DFT results

compound & symmetry & system & method & remark & result & experimental value \\
\hline
Ta3Si & P42/n & (100) surface, ending in Ta over Si and Ta & r²SCAN & - & isotropic surface stress f (tensile positive) 2.0 N/m & - \\
(100)-oriented CuMoTi surface & P4/nmm, tetragonal & a half-occupied layer of CuMoTi termination above CuMoTi & r²SCAN & - & γ_surf 2.88 J/m^2 & - \\
ErKO2 & R-3m, rhombohedral & self-localized hole & r²SCAN & - & EST 0.51 eV; level energy relative to the VBM (E − E_VBM) 1.49 eV; lattice distortion energy 0.98 eV & - \\
BaTe & P63/mmc & Y on Ba's site & r2SCAN+rVV10 with HSE06 band edges & further charges may be stable & number of singly occupied orbitals in the +1 charge state 0.00; number of singly occupied orbitals in the 0 charge state 1 & - \\
GaAl7N8 & Cm & - & r²SCAN & - & mean atomic volume 10.5 A^3/atom & - \\
Lu2SiO5 & P21/c & interstitial O, in the growth that favours it most & r2SCAN with HSE06 band edges & further charges may be stable & defect formation energy E^f for a mid-gap Fermi level 1.25 eV & - \\
beta-B2O3 & - & beryllium atom occupying a boron lattice site & r2SCAN with HSE06 band edges & - & (0/-) acceptor level above the valence band 1.70 eV; (0/-) acceptor level below the conduction band 8.94 eV & - \\
Cu2TiSe3 & C2/m & Cu on Ti's site & r2SCAN with HSE06 band edges & further charges may be stable & (-/2-) double acceptor level above the valence band 0.69 eV; (-/2-) double acceptor level below the conduction band 0.15 eV & - \\
AgNbO(SeO3)2 & Cmcm & (310) surface, ending in OSe (out of O2Se) over 2 O, half a plane of Ag, Se, 2 O, O (out of O2Se) and Nb2O2 & r2SCAN+rVV10 & - & isotropic surface stress f (tensile positive) -0.3 N/m & - \\
Mo4ThRb4O16 & C2/c, monoclinic & fluorine atom occupying an oxygen lattice site, 8f (0.18, 0.29, 0.08), growth conditions giving the lowest defect formation energy & r2SCAN with HSE06 band edges & - & defect formation energy E^f for a mid-gap Fermi level -0.02 eV & - \\
AgCu2NbSe4 & P-42m & Sr on Ag's site, in the growth that favours it most & r2SCAN+rVV10 with HSE06 band edges & - & defect formation energy E^f for a mid-gap Fermi level 2.14 eV & - \\
Ca4Nb2O9 & P21/c & (10-3) surface, ending in O over CaNb2O4, from the bulk band edges & r²SCAN & - & E_vac − E_VBM 6.13 eV & - \\
(110)-oriented Sr2SeS surface & P4/mmm, tetragonal & Sr2SeS termination above Sr2SeS & r2SCAN+rVV10 & - & Δz of surface Se (positive away from the slab center) 0.11 angstrom; Δz of surface S (positive away from the slab center) -0.09 angstrom & - \\
PbCl2-type BaBrCl & Pnma & (001) surface, ending in Cl over Ba & r2SCAN+rVV10 & - & onset of empty surface states below the bulk CB edge 0.12 eV; isotropic surface stress f (tensile positive) -0.2 N/m & - \\
(100)-oriented Heusler InZrCu2 surface & - & a half-occupied layer of Cu termination above ZrIn & r²SCAN & - & γ_surf 1.75 J/m^2 & - \\
InCd2AgS4 & I-42m, tetragonal & vacancy on the cadmium sublattice, under the most favorable growth conditions for the defect & r2SCAN+rVV10 with HSE06 band edges & further charges may be stable & E_form at the VBM (q = +2) 1.94 eV; E_form at the VBM (q = 0) 2.54 eV; E_form at the VBM (q = -1) 2.83 eV; E_form at the VBM (q = -2) 3.76 eV & - \\
(111)-oriented Mg2SiO4 surface & Fd-3m, cubic & a half-occupied layer of Mg termination above 4 O, from the bulk band edges & r²SCAN & - & electron affinity (EA) -1.42 eV & - \\
olivine-type Mg2SiSe4 & - & lithium atom occupying a magnesium lattice site, 4c site (0.23, 0.25, 0.49) & DD-RSH-CAM & further charges may be stable & (0/-) acceptor level above the valence band 0.44 eV; (0/-) acceptor level below the conduction band 3.13 eV & - \\
Mo0.619Cr0.381Si2 & P6222 & random alloy & r²SCAN & - & mean atomic volume 12.7 A^3/atom & - \\
Sr3ScP3 & P21/c & Li on Sr's site, site 4e at 0.31 0.74 0.79 & r2SCAN+rVV10 with HSE06 band edges & - & number of singly occupied orbitals in the +3 charge state 0.00; number of singly occupied orbitals in the 0 charge state 1; number of singly occupied orbitals in the -1 charge state 0.00 & - \\
(001)-oriented Bi2Te3 surface & C2/m, monoclinic & 2 Te termination above Bi, from the bulk band edges & r2SCAN+rVV10 & - & electron affinity (EA) 4.83 eV & Bi2Te3 (R-3m): electron affinity = 5.2 eV \\
alpha-quartz SiO2 & P3221, trigonal & magnesium atom occupying a silicon lattice site adjacent to an arsenic atom occupying a silicon lattice site & HSE & - & metastable (-/2-) double acceptor level above the valence band 6.62 eV; metastable (-/2-) double acceptor level below the conduction band 1.16 eV & - \\
Mo0.25W0.75O3 & P21/c, monoclinic & substitutionally disordered alloy & HSE & - & calculated Eg (with SOC) 2.78 eV; calculated Eg bowing factor 0.23 eV; optical bowing coefficient including spin–orbit interaction 0.29 eV & - \\
BaSi7P10 & P1 & P on Si's site, site 1a at 0.67 0.38 0.17, in the growth that favours it most & r2SCAN with HSE06 band edges & further charges may be stable & E_form at the VBM (q = +1) -0.23 eV; E_form at the VBM (q = 0) 0.99 eV; E_form at the VBM (q = -1) 2.15 eV & - \\